Computed values

Within PET-OMat-S (machine-learned potential), the scandium zinc silicide ScZn2Si (P4/mmm, no. 123) is found to have a heat of formation of -0.4 eV/atom.
the strontium tin fluoride SrSnF6 (R-3m, no. 166) was studied in RPA@r2SCAN, where its heat of formation equals -3.2 eV/atom.
intermetallic VPd2Ag (P4/mmm, no. 123) was studied in PET-OMAD-S (machine-learned potential), where its heat of formation equals -0.2 eV/atom.
Within DFT-r2SCAN, the tantalum titanium vanadium nitride TaTiVN3 (P-6, no. 174) is found to have a heat of formation of -1.3 eV/atom.